Simulation summary

When the (0 0 1) face of niobium iridium silicide (NbIrSi) (Pnma) (10.9 Å thick layer) is calculated with LDA, the electronic DOS in a window of about ±0.2 eV centered on the Fermi energy is 0.711 states/eV per atom.